r2SCAN + spin-orbit coupling run on CdAl₂Br₈ (space group No. 12) finished: spin-splitting energy ΔE (VB) = 0.00 meV, valence-band spin-splitting strength α_v = 0.00 eV Å, conduction-band spin splitting = 0.00 meV, spin-splitting parameter α of the conduction band = 0.00 eV Å
r2SCAN+U run on KPu(SO₄)₂ (space group No. 2) finished: potassium electric field gradient (V_zz) = 1.99 ×10²¹ V/m², asymmetry parameter of the electric field gradient at K = 0.37, K quadrupolar coupling magnitude = 2.90 MHz, highest zero-field quadrupole resonance frequency of the K nuclei = 1.48 MHz
r²SCAN run on CoGaGe (space group Pnma) finished: reflectivity (450 nm) = 43 %, reflectivity (550 nm) = 44 %, reflectivity (633 nm) = 47 %, reflectivity (650 nm) = 47 %
r²SCAN run on TiMoAl₂ (space group No. 123) finished: imaginary part of the dielectric constant due to interband transitions at 3 eV = 15, imaginary part of the dielectric constant due to interband transitions at 5 eV = 7.5
r²SCAN run on Y₂CF (space group No. 10) finished: avg. Bader charge (Y) = 1.63 e, avg. Bader charge (C) = -2.35 e, avg. Bader charge (F) = -0.91 e
r²SCAN run on In₂S₃ (space group No. 11) finished: avg. Bader charge (In) = 1.39 e, avg. Bader charge (S) = -0.93 e
r2SCAN shifted to the HSE06 gap run on Na₂AlF₅ (space group No. 63) finished: optical absorption edge at 1 μm⁻¹ (direct transitions only) = 9.31 eV, computed absorption onset energy minus bandgap = 0.55 eV, optical absorption edge at 10 μm⁻¹ (direct transitions only) = 9.72 eV, linear absorption coefficient (direct transitions, 589 nm) = 0.00 per μm, ideal PCE at 0.5 μm absorber thickness (direct transitions only) = 0.0 %
r2SCAN+rVV10 run on Y₄InSe₃ (space group No. 65) finished: ħω_p = 3.33 eV, RMS Fermi velocity = 5.11 ×10⁵ m/s, electrical resistivity times electron MFP = 24.3 ×10⁻¹⁶ Ω m², lowest Drude plasma frequency = 2.91 eV, ω_p,max = 3.69 eV, product of bulk resistivity and mean free path (ρ_0λ) along the optimal axis = 22.0 ×10⁻¹⁶ Ω m²
r²SCAN run on Na₂RaSn (space group No. 59), Mössbauer signal from 119Sn nuclei finished: isomer shift (IS) at the Sn site relative to CaSnO₃ or SnO₂ = 1.96 mm/s, nuclear quadrupole splitting of Sn = -0.49 mm/s, tin electric field gradient (V_zz) = 5.88 ×10²¹ V/m², asymmetry parameter of the electric field gradient at Sn = 0.09
r2SCAN+rVV10 run on BaPtAuSb₂ (space group No. 11) finished: lightness (L*) = 71, CIELAB a* (+ red, − green) = 0.00, color parameter b* = -3, colour coordinate C* (CIELAB) = 3
r2SCAN+rVV10 run on C₁₇H₁₈O₃ (space group No. 2) finished: hydrostatic pressure coefficient of the energy gap = -71.5 meV/GPa, computed ∂E_g/∂(ln V) = 0.95 eV, computed direct-gap volume deformation potential a_V = 0.55 eV, bulk modulus B = 13.3 GPa
r2SCAN+rVV10 shifted to the HSE06 gap run on PbMgSn₂Br₈ (space group No. 10) finished: refractive index at 589 nm in a direction 5° from the a axis = 2.35, refractive index at 589 nm for light polarized nearly perpendicular to the ab plane = 2.35, refractive index at 589 nm for light polarized along b = 2.37
HSE06 run on C₉H₉NO₃S (space group No. 2) finished: computed minimum direct band gap = 3.45 eV, bandgap calculated with spin–orbit coupling (SOC) = 3.43 eV
r²SCAN run on LaY₃B₂₄ (space group No. 123) finished: optical absorption per unit volume of a small spherical particle in water between 400 and 700 nm = 10 μm²/μm³, optical absorption per unit volume of a small spherical particle in water between 700 and 1350 nm = 27 μm²/μm³
HSE06 run on Cs₂Tl₂CdF₆ (space group No. 12) finished: computed E_g = 4.93 eV
r²SCAN run on Ti₅C₄N (space group No. 71) finished: real permittivity ε′ at 633 nm = 11, ε″(633 nm) = 15
r²SCAN run on TaCo₄Zn (space group No. 216) finished: dip position in the reflection spectrum = 420 nm, reflectance at the dip minimum = 51 %
r2SCAN+rVV10 run on Cs₂HgCl (space group No. 63) finished: E_form = -1.24 eV/atom
r²SCAN run on Pt₂ZrAl (space group No. 194) finished: avg. Bader charge (Pt) = -1.95 e, avg. Bader charge (Zr) = 1.90 e, avg. Bader charge (Al) = 2.01 e
HSE06 run on PbEu₂SnTe₄ (space group No. 123) finished: computed minimum direct band gap = 0.89 eV
r2SCAN+rVV10 run on Ba(OH)Br·2H₂O (space group No. 129) finished: Br quadrupolar coupling magnitude = 25.6 MHz, highest zero-field quadrupole resonance frequency of the Br nuclei = 12.8 MHz
r2SCAN+rVV10 run on Ag₂Te₃ (space group No. 166) finished: ħω_p = 5.80 eV, RMS Fermi velocity = 7.91 ×10⁵ m/s, electrical resistivity times electron MFP = 12.1 ×10⁻¹⁶ Ω m², lowest Drude plasma frequency = 5.76 eV, ω_p,max = 5.89 eV, product of bulk resistivity and mean free path (ρ_0λ) along the optimal axis = 11.7 ×10⁻¹⁶ Ω m²
r²SCAN run on Ca₄IrCu (space group No. 15) finished: real permittivity ε′ at 633 nm = -6.0, ε″(633 nm) = 10
r²SCAN run on AgAlSnS₄ (space group No. 74) finished: hole effective mass along c = 0.68 m_e, effective mass of holes in the a direction = 0.75 m_e, hole mass along the b-axis = 1.1 m_e